Calculated properties

- BiGe2SbS5, 2D sheet: r²SCAN (remark: doubtful) electron affinity 4.8 eV
- CuF2, 2D sheet: PBEsol electron affinity 6.8 eV
- CPH6F, sheet: LDA (remark: doubtful) electron affinity 2.5 eV
- WMoO6, 2D sheet, -1.5% biaxial strain in its plane: HSE03 (remark: doubtful) electron affinity 7.3 eV